First-principles data

According to r2SCAN, Sr6CuZn (space group No. 38) has a cell volume per atom of 45.9 Å³/atom. According to r2SCAN+rVV10, Na3ScPu2Te6 (space group No. 12) has a cell volume per atom of 31.1 Å³/atom. At the r2SCAN level, Ba3Pt4As4 (space group No. 71) shows a cell volume per atom of 23.9 Å³/atom. At the r2SCAN level, La3Pd4Sb4 (space group No. 71) shows a cell volume per atom of 24.7 Å³/atom. At the r2SCAN level, LaIrSe3 (space group No. 62) shows a cell volume per atom of 22.4 Å³/atom. According to r2SCAN, Ti4CN3 (space group No. 221) has a cell volume per atom of 9.6 Å³/atom. At the r2SCAN level, V2Ni3Si (space group No. 194) shows a cell volume per atom of 11.7 Å³/atom. At the r2SCAN level, CaPtAg (space group No. 63) shows a cell volume per atom of 20.8 Å³/atom.